InP (indium monophosphide), complex of a phosphorus antisite on the indium site and a cadmium atom occupying an indium lattice site, defect charge -1, C1 point symmetry by RPBE at r2SCAN's lattice → mean distance from P to 3 P neighbours (for the defect's P, 64-site cell, one k-point) 2.260 Å